Simulation summary

We ran r2SCAN+rVV10 on a surface Ti atom (bonded to 5 N, and to I of the adsorbate; 0.1 Å below the adsorbate-free surface's top heavy atom; one of 2 alike) beside the adsorbed product of the step SiH2I2 → SiH2I* + I* on clean TiN(100) (areal coverage of 0.86 per square nanometer) (remark: the program warned about the relaxation's electronic state; the product may have lower forms) and found that its minimum Ti–N bond length is 2.07 angstrom, its maximum Ti–N bond length is 2.13 angstrom and its length of the Ti-I bond to the adsorbed species is 3.01 angstrom.